DFT results

compound; symmetry; functional; remark; magnetic moment per atom [μB per atom]
Ga2S5; No. 15; HSE06+D3; -; 0.00
La3ZnO; No. 63; r2SCAN+rVV10; -; 0.00
TmPdZn; P-62m; r2SCAN meta-GGA; 4f moments left out; 0.00
ZrNbSi; No. 62; r2SCAN meta-GGA; -; 0.00
CeIr2Sn2; No. 129; r2SCAN meta-GGA; the magnetic order is undecided; 0.00
DyFe2SiC; No. 63; r2SCAN meta-GGA; 4f moments left out; 0.00
BiPS4; No. 73; r2SCAN+rVV10; -; 0.00
Sc2Rh3Au3; Pmmm; r2SCAN meta-GGA; -; 0.00
ZrVO3; R3c; r2SCAN+U; -; 0.00
Cs2MnCl4; I4/mmm; r2SCAN+U+rVV10; -; 0.00
Ca2CuFeO3Se; No. 129; r2SCAN meta-GGA; -; 0.00
LaRuGe; P4/nmm; r2SCAN meta-GGA; -; 0.00